Simulation summary

Within r2SCAN+rVV10, a neutral Zr monovacancy (20-fold site) in monoclinic Co2FeZr in #12 (cell size N_atoms = 36) is found to have an electronic DOS in a window of about ±0.4 eV centered on the Fermi energy of 0.827 states/eV per atom, a spin polarisation near the Fermi level of -42.15 %, a M_tot per cell of 42.44 μB and a maximum site-projected spin moment of 2.904 μB.